Calculated properties

gaseous GeBr2I2 (name: dibromodiiodogermane) was studied in ωB97M-V//ωB97X-D3(BJ) (remark: not checked against measurements), where its adiabatic ionization potential equals 9.41 eV and its adiabatic electron affinity (AEA) equals 2.53 eV.

Within ωB97M-V//r2SCAN+rVV10, the etch step (*O)3SiF + H(g) → (*O)2SiF• + *OH (H• breaking the Si-O back bond, from the O side) on OH-covered amorphous SiO2 (4.1 nm⁻²) (at a site where one Si atom starts bonded to F at 1.58, O at 1.60, O at 1.61, O at 1.63 Å, 1.45 nm² cell) (remark: r2SCAN+rVV10 missed its lab check on barriers; one patch of a glass that a learned potential made; one site of one small amorphous model; semilocal DFT tends to lower or remove radicals' barriers; the reference surface relaxed to a lower form; the surface is metastable, as it has a lower form) is found to have an E_a from the adsorbed state of 1.64 eV, a ΔE_TS (relative to the separated reactants) of 1.69 eV, an activation energy of the reverse reaction of 1.80 eV and an overall activation energy, taken as the largest climb from any state to a later one of 1.69 eV.

Within r2SCAN+rVV10, the reaction N-H* + HfCl4 → N-HfCl3* + HCl at a full inhibitor layer of 1,2-ethanedithiol (bound by ethanedithiol + NH2* → C2H5S2* + NH3; 3.4 per nm²) on amorphous Si3N4 with surface densities of 4.3 NH2 and 4.3 NH per nm² (1.16 nm² cell) (remark: not checked against measurements; its edge-sharing tetrahedra may be unusually reactive; one patch of a glass that a learned potential made; the reference layer relaxed to a lower form; the slab has a lower form) is found to have a reaction energy between isolated reactants and isolated products of 0.33 eV.

Within r2SCAN+rVV10, HfCl4 adsorbed on a full inhibitor layer of acetylacetone (enol) (bound by Hacac + OH* → C5H7O2* + H2O; 2.8 per nm²) on w-CoO(0001) with a bridging OH density of 5.7 × 10¹⁴ cm⁻² (Co native oxide model) (1.40 nm² cell) is found to have a shortest adsorbate–surface Cl–Co distance (Cl of the adsorbate, Co of the surface) of 2.34 angstrom, a shortest adsorbate–surface Hf–O distance (Hf of the adsorbate, O of the surface) of 2.05 angstrom, a Δz of the precursor's Hf from the undisturbed layer's top heavy atom, positive above it of -1.6 angstrom and a q_Bader of the adsorbed molecule of -0.17 e.

An O atom (neighbours Ga at 1.82 Å (which has 4 O), In at 2.14 Å (4 O), In at 2.15 Å (5 O); 2.72 Å from the defect) at an O vacancy (charge +1; the missing O was bonded to 1 In, 1 Ga and 1 Zn; nearest metals In at 1.7 Å, Zn at 1.9 Å, Ga at 2.7 Å, Zn at 2.9 Å and Zn at 3.6 Å) in low-density amorphous InGaZnO4 (4.75 g/cm³) was studied in HSE06 on r2SCAN geometries (remark: a learned potential made the glass; this form is never the stable one in HSE06), where its s contribution to the local spin moment in the PAW sphere equals 0.012 electrons and its atomic p spin population (PAW sphere) equals 0.055 electrons.

O-doped InP (F-43m, 6.1×10²⁰ cm⁻³, 3.12% of P sites substituted) (periodic array of neutral dopants, at the undoped r2SCAN+rVV10 lattice, no spin-orbit coupling) was studied in DFT (r2SCAN) (remark: not checked against measurements; its carriers are neither clearly free nor bound), where its calculated average position of the impurity-derived gap band with respect to the valence band top equals 1.05 eV, its calculated low-energy edge of the impurity band in the forbidden gap, measured from the VB top equals 0.41 eV, its calculated highest energy of the in-gap dopant band relative to the VB edge equals 1.17 eV, its filling fraction of the dopant-induced band in the gap equals 50 %, its O character of the in-gap impurity band equals 6 % and its percentage of the dopant-induced band in the gap residing on the atoms next to oxygen equals 37 %.

Within DFT (r2SCAN), LaPdSb2 (P4/nmm) (remark: without dispersion, so weakly bound layers or chains may lie too far apart) is found to have an a-axis lattice constant of 4.521 angstrom and a c of 10.192 angstrom.

Within rev-vdW-DF2//r2SCAN+rVV10, MeOH adsorbed on Si(111), with one Cl on each top Si atom (coverage 0.87 per nm², intact) (remark: not checked against measurements) is found to have an energy of adsorption, negative when adsorption is favorable of -0.18 eV.